a dielectric-dependent hybrid with spin–orbit coupling gives β-Al0.25Ga1.75O3/β-Al1.5Ga0.5O3 on β-Al1.25Ga0.75O3(−201) a CBM of β-Al1.5Ga0.5O3 relative to β-Al0.25Ga1.75O3 of 1.102 eV, a theoretical band gap of β-Al0.25Ga1.75O3 of 5.501 eV and a theoretical band gap of β-Al1.5Ga0.5O3 of 6.984 eV.
r²SCAN predicts that substitutional Si on the Ga site at the Pd(001)/GaAs(001) interface (1.56×10¹⁴ per cm²) (remark: the reference site may not be converged; a lone dopant may differ; an idealized interface; this method failed its lab check on Si and Ge) has an energy to transfer the dopant from the GaAs interior to the interface of -1.79 eV.
r2SCAN+rVV10 predicts that orthorhombic TiGe2(111) on an orthorhombic Sr2Ge(100) substrate has a minimum distance across the interface d_min of 2.39 Å and an interfacial dipole shift of 2.21 eV.
r2SCAN+rVV10 with HSE06 band edges predicts that R-3m TlSbTe2(0001) on Fd-3m Si(111) has a VBM of TlSbTe2 relative to Si of 0.00 eV.
r²SCAN predicts that NiSi(101)/Si(111) contact with C dopant atoms on interfacial Si sites (1.95×10¹⁴ per cm²) (remark: another sort of site lies lower; a lone dopant may differ; an idealized interface; this method failed its lab check) has an E(impurity at interface) − E(impurity in bulk Si) of -0.62 eV, an energy to transfer the dopant from the NiSi interior to the interface of -2.36 eV, a relative solute energy in bulk NiSi (solute in bulk Si taken as zero) of 1.73 eV and a change in the conduction-band Schottky barrier with dopant segregation (doped − undoped) of 0.20 eV.
r2SCAN with HSE06 band edges predicts that Ti4P3 on top of 4H-SiC(000-1) (remark: this method failed its lab check) has a Schottky barrier to the conduction band of 1.19 eV and a Schottky barrier to the valence band of 1.95 eV.
r2SCAN+rVV10 predicts that Pt(111) bonded to Mo2N(101) (remark: this method failed its lab check) has a work of separation of 3.68 J/m^2, a work of adhesion (capped at twice the metal surface energy) of 3.68 J/m^2 and a contact angle of 41 degrees.
r²SCAN predicts that 4H-SiC covered by a-Hf0.5Zr0.5O1.71N0.19 (remark: a learned potential made the glass) has a density of the dielectric of 7.264 g cm⁻³ and an optical dielectric constant of the insulator of 4.635.
r2SCAN+rVV10 with HSE06 band edges gives InSe(0001) (P-6m2)/hexagonal CdS(10-10) a VBM of InSe relative to CdS of 0.27 eV and a CBM of InSe relative to CdS of -0.82 eV.
r²SCAN predicts that Sc5Si3 on top of Si(001), with segregated B has a γ_int of 0.80 J/m^2.
dielectric-dependent PBE0 predicts that Si3Ge covered by a-La0.7Zr0.3O1.65 (remark: a learned potential made the glass; this method failed its lab check) has a theoretical insulator bandgap Eg of 5.469 eV.
r2SCAN+rVV10 gives the NiI2 bilayer (remark: this method failed a lab check: normal stiffness) a normal stiffness Kn of 40.1 GPa/nm.
r²SCAN predicts that Au on top of AlGaSb2(110) has a γ_int of 0.08 J/m^2.
r2SCAN+rVV10 gives rhombohedral Al2O3(01-12) on a monoclinic Zn3Mo2O9(101) substrate a work of separation of 1.15 J/m^2, a minimum distance across the interface d_min of 1.83 Å and an interfacial dipole shift of -0.04 eV.
r2SCAN with hybrid band edges gives SiGe covered by a-Tm2O3 (remark: a learned potential made the glass; this method failed its lab check; 4f levels left out) a CBM of Tm2O3 relative to SiGe of 2.409 eV and a VBM of SiGe relative to Tm2O3 of 2.367 eV.
r2SCAN with HSE06 band edges predicts that ScPd3 on top of diamond(001) (remark: this method failed its lab check) has a Schottky barrier to the conduction band of 4.36 eV and a Schottky barrier to the valence band of 0.94 eV.